DFT results

compound & system & theory & d_min(O_ads···Cl_surf), nonbonded [Å] \\
\hline
acetylacetone (enol) adsorbed on Si(111), with one Cl on each top Si atom & 0.87 intact molecules per nm² & r²SCAN+rVV10 & 3.16 \\